When xenotime-type ScAsO₄ is calculated with r²SCAN, of the electrons alone, at long wavelengths, the index of refraction is 1.960 and the birefringence magnitude is 0.145.
We ran r²SCAN+rVV10 on BeGe₂F₆ (space group #5) and found that its calculated band-gap energy is 4.88 eV.